At the CCSD(T)//ωB97X-D3(BJ) level, the gas-phase dissociation SiI(OMe)3 → Si(OMe)3 + I (remark: not checked against measurements) shows a BDE(0 K) of 3.57 eV.